Computed values

Task: estimate the RPBE-D3//r2SCAN+rVV10 result for MoF₆ on a-SiO₂ with 2.1 OSiMe3 and 2.1 OH per nm² (molecular adsorbate, areal density 0.69 nm⁻²) (remark: not checked against measurements; distant slab atoms move, so it may depend on the cell's size; one small patch, and a learned potential made the glass; the surface is metastable, as it has a lower form; at best metastable, as a reacted form is lower in r2SCAN+rVV10).
Answer: adsorption energy, negative when adsorption is favourable 0.13 eV

Q: What does RPBE-D3//r2SCAN+rVV10 give for atomic O adsorbed on a-Al₂O₃ with 7.2 OH nm⁻² (coverage of 0.90 × 10¹⁴ cm⁻²) (remark: not checked against measurements; one small patch, and a learned potential made the glass; the surface is metastable, as it has a lower form; at best metastable, as a reacted form is lower in r2SCAN+rVV10; a bond of the surface opens)?
A: The adsorption energy, negative when adsorption is favourable is -1.75 eV and the adsorption energy relative to ½ O₂ is 1.15 eV.

Task: estimate the r2SCAN+rVV10 result for Hf(MeCp)2Me(OMe) adsorbed on Si(100)-(2×1), with one Cl on each dimer atom (coverage 0.42 per nm², intact) (remark: not checked against measurements; at best metastable, as a reacted form is lower in r2SCAN+rVV10).
Answer: adsorption energy, negative when adsorption is favourable -0.60 eV